crystal, system, method, remark, result
a-GaZnO (Ga:Zn = 1:1), "O atom (bonded to 1 Ga and 3 Zn; 3.44 Å from the defect) at interstitial H (charge +1; as a hydroxyl; nearest metals Zn at 2.4 Å, Zn at 2.4 Å, Zn at 2.6 Å, Ga at 2.7 Å and Zn at 2.7 Å)", HSE06 on r2SCAN geometries, such values missed their lab check; a learned potential made the glass; includes a lasting rearrangement of the glass, quadrupole coupling C_Q of ¹⁷O 0.95 MHz
a-GaZnO (Ga:Zn = 1:5), "O atom (bonded to 3 Ga at 1.87 to 1.93 Å), quenched, defect-free, sample ID 7", r2SCAN with semicore states, such values missed their lab check; a learned potential made the glass, quadrupole coupling C_Q of ¹⁷O 4.68 MHz
"amorphous mixed oxide of indium, gallium and zinc in the atomic proportions 1:3:6", "O atom (bonded to 1 In, 1 Ga and 2 Zn; 2.84 Å from the defect) at interstitial H (charge -1; as H on metal; nearest metals Zn at 1.7 Å, Zn at 1.7 Å, Ga at 2.9 Å, Zn at 3.1 Å and Ga at 3.4 Å)", HSE06 on r2SCAN geometries, such values missed their lab check; a learned potential made the glass; usually not the lowest form at this charge, quadrupole coupling C_Q of ¹⁷O -2.76 MHz
amorphous In-Ga-Zn oxide (In:Ga:Zn = 2:3:1), "O atom (of a hydroxyl; neighbours Ga at 2.05 Å (which has 6 O), Ga at 2.12 Å (5 O), In at 2.25 Å (5 O); H at 0.972 Å; 0.97 Å from the defect) at an O vacancy holding two H (charge +2; as one H on metal and a hydroxyl; the missing O was bonded to 2 In and 2 Ga; nearest metals Ga at 1.9 Å, Ga at 2.4 Å, In at 2.5 Å, In at 3.0 Å and In at 3.4 Å)", HSE06 on r2SCAN geometries, such values missed their lab check; a learned potential made the glass, quadrupole coupling C_Q of ¹⁷O -5.21 MHz; field-gradient asymmetry η 0.58
amorphous In-Ga-Zn oxide (In:Ga:Zn = 1:4:1), "O atom (bonded to 4 Ga at 1.89 to 2.20 Å), defect-free, quenched sample 7", LAK on r2SCAN geometries, such values missed their lab check; a learned potential made the glass, quadrupole coupling C_Q of ¹⁷O -3.27 MHz
a-GaZnO (Ga:Zn = 1:2), "O atom (bonded to 1 Ga and 3 Zn; 2.91 Å from the defect) at interstitial H (charge -1; as H on metal; nearest metals Zn at 1.7 Å, Zn at 1.8 Å, Zn at 1.9 Å, Zn at 2.6 Å and Zn at 3.3 Å)", LAK on r2SCAN geometries, such values missed their lab check; a learned potential made the glass; usually not the lowest form at this charge, quadrupole coupling C_Q of ¹⁷O -2.60 MHz
"amorphous mixed oxide of indium, gallium and zinc in the atomic proportions 3:1:1", "O atom (bonded to 2 In and 1 Zn; 2.44 Å from the defect) at interstitial H (charge -1; as a hydroxyl; nearest metals In at 2.4 Å, In at 2.7 Å, In at 2.7 Å, In at 3.0 Å and Ga at 3.2 Å)", LAK on r2SCAN geometries, "such values missed their lab check; a learned potential made the glass; the structure isn't a minimum in HSE06; it may ionize in a larger cell; metals trap two of the electrons, and in HSE06 such forms are almost never as stable as charge +1; the sign means little, as η is near 1", quadrupole coupling C_Q of ¹⁷O -4.70 MHz
a-GaZnO (Ga:Zn = 5:1), "O atom (bonded to 3 Ga; 3.90 Å from the defect) at an O vacancy (charge 0; the missing O was bonded to 3 Ga; nearest metals Ga at 1.5 Å, Ga at 1.7 Å, Ga at 2.4 Å, Ga at 3.1 Å and Ga at 3.4 Å)", r2SCAN, such values missed their lab check; a learned potential made the glass, quadrupole coupling C_Q of ¹⁷O 6.22 MHz; field-gradient asymmetry η 0.35
a-InGaZnO4 cooled at a rate of 3 × 10¹² K/s, "O atom (bonded to 2 In, 1 Ga and 1 Zn; 3.62 Å from the defect) at an O vacancy (charge +2; the missing O was bonded to 2 In, 1 Ga and 1 Zn; nearest metals Zn at 2.3 Å, Ga at 2.3 Å, In at 2.4 Å, In at 2.4 Å and Zn at 3.7 Å)", LAK on r2SCAN geometries, "such values missed their lab check; a learned potential made the glass; the sign means little, as η is near 1", quadrupole coupling C_Q of ¹⁷O 1.40 MHz
amorphous In-Ga-Zn oxide (In:Ga:Zn = 10:1:1), "O atom (bonded to 3 In and 1 Zn; 3.33 Å from the defect) at interstitial H (charge -1; as H on metal; nearest metals In at 1.7 Å, Zn at 2.2 Å, Ga at 3.0 Å, In at 3.1 Å and In at 3.5 Å)", LAK on r2SCAN geometries, such values missed their lab check; a learned potential made the glass; usually not the lowest form at this charge; includes a lasting rearrangement of the glass, quadrupole coupling C_Q of ¹⁷O 2.22 MHz
a-InGaO (In:Ga = 1:1), "O atom (bonded to 3 In and 1 Ga; 3.83 Å from the defect) at two interstitial H from a split H2 (charge 0; as one H on metal and a hydroxyl; the metals nearest to either H are In at 1.8 Å, Ga at 2.3 Å, In at 2.7 Å, In at 2.7 Å and In at 2.8 Å)", LAK on r2SCAN geometries, such values missed their lab check; a learned potential made the glass, quadrupole coupling C_Q of ¹⁷O -2.45 MHz
a-InGaO (In:Ga = 1:2), "O atom (bonded to 1 In and 2 Ga at 1.86 to 2.13 Å), quenched, defect-free, sample ID 4", LAK on r2SCAN geometries, "such values missed their lab check; a learned potential made the glass; the sign means little, as η is near 1", quadrupole coupling C_Q of ¹⁷O -3.41 MHz
a-InZnO (In:Zn = 1:3), "O atom (bonded to 2 In and 2 Zn; 2.63 Å from the defect) at an O vacancy (charge 0; the missing O was bonded to 1 In and 3 Zn; nearest metals Zn at 1.5 Å, Zn at 1.5 Å, In at 2.1 Å, Zn at 2.5 Å and Zn at 3.0 Å)", HSE06 on r2SCAN geometries, such values missed their lab check; a learned potential made the glass; it may ionize in a larger cell, quadrupole coupling C_Q of ¹⁷O 3.93 MHz
a-InZnO (In:Zn = 1:2), "O atom (bonded to 1 In and 3 Zn; 2.30 Å from the defect) at interstitial H (charge -1; as H on metal; nearest metals In at 1.8 Å, Zn at 1.9 Å, Zn at 2.1 Å, In at 2.9 Å and In at 2.9 Å)", LAK on r2SCAN geometries, such values missed their lab check; a learned potential made the glass; usually not the lowest form at this charge, quadrupole coupling C_Q of ¹⁷O -2.96 MHz
a-InGaO (In:Ga = 1:5), "O atom (bonded to 4 In at 2.08 to 2.55 Å), quenched, defect-free, sample ID 3", r2SCAN with semicore states, "such values missed their lab check; a learned potential made the glass; the sign means little, as η is near 1", quadrupole coupling C_Q of ¹⁷O -3.95 MHz
Ga2O3 in the amorphous state, "O atom (bonded to 3 Ga; 3.09 Å from the defect) at interstitial H (charge -1; as a hydroxyl; nearest metals Ga at 2.4 Å, Ga at 2.5 Å, Ga at 2.6 Å, Ga at 2.6 Å and Ga at 2.9 Å)", LAK on r2SCAN geometries, such values missed their lab check; a learned potential made the glass; metals trap two of the electrons; includes a lasting rearrangement of the glass, quadrupole coupling C_Q of ¹⁷O 4.14 MHz
a-InGaO (In:Ga = 2:1), "O atom (bonded to 4 In at 2.08 to 2.34 Å), quenched, defect-free, sample ID 5", r2SCAN with semicore states, "such values missed their lab check; a learned potential made the glass; the sign means little, as η is near 1", quadrupole coupling C_Q of ¹⁷O 1.66 MHz
a-GaZnO (Ga:Zn = 2:1), "O atom (bonded to 2 Ga and 1 Zn at 1.85 to 1.93 Å), quenched, defect-free, sample ID 8", LAK on r2SCAN geometries, such values missed their lab check; a learned potential made the glass, quadrupole coupling C_Q of ¹⁷O 5.01 MHz
"amorphous mixed oxide of indium, gallium and zinc in the atomic proportions 5:1:6", "O atom (bonded to 3 In and 1 Zn; 3.89 Å from the defect) at an O vacancy with one H 2.7 Å away (charge -1; as H on metal; the missing O was bonded to 1 In and 3 Zn; the metals nearest to the vacant site are Zn at 1.6 Å, Zn at 1.8 Å, In at 2.0 Å, Zn at 2.2 Å and Zn at 3.1 Å)", HSE06 on r2SCAN geometries, "such values missed their lab check; a learned potential made the glass; it may ionize in a larger cell; metals trap two of the electrons, and in HSE06 such forms are almost never as stable as charge +1", quadrupole coupling C_Q of ¹⁷O -1.76 MHz
"amorphous mixed oxide of indium, gallium and zinc in the atomic proportions 3:2:1", "O atom (bonded to 2 In, 1 Ga and 1 Zn; 2.96 Å from the defect) at interstitial H (charge -1; as H on metal; nearest metals Ga at 1.6 Å, Ga at 2.9 Å, In at 3.0 Å, Zn at 3.5 Å and Ga at 3.5 Å)", LAK on r2SCAN geometries, such values missed their lab check; a learned potential made the glass; usually not the lowest form at this charge, quadrupole coupling C_Q of ¹⁷O -1.76 MHz
"amorphous mixed oxide of indium, gallium and zinc in the atomic proportions 1:3:2", "O atom (bonded to 3 Ga; 3.20 Å from the defect) at interstitial H (charge +1; as a hydroxyl; nearest metals Ga at 2.5 Å, Ga at 2.5 Å, Ga at 3.3 Å, Zn at 3.4 Å and Ga at 3.5 Å)", HSE06 on r2SCAN geometries, such values missed their lab check; a learned potential made the glass, quadrupole coupling C_Q of ¹⁷O 6.07 MHz
"amorphous mixed oxide of indium, gallium and zinc in the atomic proportions 1:2:1", "O atom (bonded to 2 Ga and 1 Zn; 2.77 Å from the defect) at an O vacancy holding two H (charge 0; as two H on metals; the missing O was bonded to 1 In, 1 Ga and 1 Zn; nearest metals Zn at 1.8 Å, Ga at 2.1 Å, In at 2.6 Å, Ga at 3.1 Å and Ga at 3.2 Å)", r2SCAN, such values missed their lab check; a learned potential made the glass, quadrupole coupling C_Q of ¹⁷O 5.19 MHz; field-gradient asymmetry η 0.40
amorphous In-Ga-Zn oxide (In:Ga:Zn = 2:1:1), "O atom (bonded to 1 In, 1 Ga and 2 Zn; 3.10 Å from the defect) at an O vacancy (charge +2; the missing O was bonded to 1 In, 2 Ga and 1 Zn; nearest metals Ga at 2.1 Å, Ga at 2.3 Å, In at 2.7 Å, Ga at 3.0 Å and Zn at 3.0 Å)", r2SCAN, such values missed their lab check; a learned potential made the glass; includes a lasting rearrangement of the glass, quadrupole coupling C_Q of ¹⁷O -3.11 MHz; field-gradient asymmetry η 0.12
"amorphous mixed oxide of indium, gallium and zinc in the atomic proportions 1:1:4", "O atom (bonded to 1 In and 3 Zn at 1.99 to 2.21 Å), quenched, defect-free, sample ID 6", LAK on r2SCAN geometries, such values missed their lab check; a learned potential made the glass, quadrupole coupling C_Q of ¹⁷O -2.57 MHz
a-InZnO (In:Zn = 1:1), "O atom (neighbours Zn at 1.92 Å (which has 3 O), In at 2.21 Å (6 O), In at 2.22 Å (5 O), In at 2.48 Å (4 O); 2.47 Å from the defect) at an O vacancy holding one H (charge +1; as H on metal; the missing O was bonded to 1 In and 2 Zn; nearest metals Zn at 1.8 Å, In at 2.1 Å, Zn at 2.4 Å, Zn at 3.4 Å and Zn at 3.5 Å)", LAK on r2SCAN geometries, such values missed their lab check; a learned potential made the glass; the structure isn't a minimum in HSE06, quadrupole coupling C_Q of ¹⁷O -3.00 MHz; field-gradient asymmetry η 0.28
"amorphous mixed oxide of indium, gallium and zinc in the atomic proportions 2:1:3", "O atom (bonded to 2 In and 1 Zn; 3.49 Å from the defect) at an O vacancy holding one H (charge +1; as H on metal; the missing O was bonded to 3 In; nearest metals In at 2.1 Å, In at 2.2 Å, In at 2.6 Å, Ga at 2.7 Å and Ga at 3.2 Å)", r2SCAN, such values missed their lab check; a learned potential made the glass, quadrupole coupling C_Q of ¹⁷O 5.24 MHz; field-gradient asymmetry η 0.76
a-InZnO (In:Zn = 1:5), "O atom (bonded to 2 In and 1 Zn; to 3 In and 1 Zn without the defect; 2.39 Å from the defect) at an O vacancy (charge +2; the missing O was bonded to 3 In and 1 Zn; nearest metals In at 2.3 Å, In at 2.4 Å, In at 2.7 Å, Zn at 2.8 Å and Zn at 3.2 Å)", HSE06 on r2SCAN geometries, such values missed their lab check; a learned potential made the glass, quadrupole coupling C_Q of ¹⁷O 6.85 MHz
"amorphous mixed oxide of indium, gallium and zinc in the atomic proportions 2:1:2", "O atom (bonded to 1 In and 2 Zn at 1.86 to 2.10 Å), quenched, defect-free, sample ID 6", r2SCAN with semicore states, such values missed their lab check; a learned potential made the glass, quadrupole coupling C_Q of ¹⁷O 3.36 MHz
amorphous In-Ga oxide (In:Ga = 3:1), "O atom (bonded to 2 In and 1 Ga at 1.85 to 2.09 Å), defect-free, quenched sample 7", r2SCAN with semicore states, such values missed their lab check; a learned potential made the glass, quadrupole coupling C_Q of ¹⁷O -3.77 MHz
"amorphous mixed oxide of indium, gallium and zinc in the atomic proportions 5:1:3", "O atom (bonded to 2 In and 2 Zn at 1.91 to 2.23 Å) (the higher in coupling of 2 such), quenched, defect-free, sample ID 5", LAK on r2SCAN geometries, such values missed their lab check; a learned potential made the glass, quadrupole coupling C_Q of ¹⁷O 0.93 MHz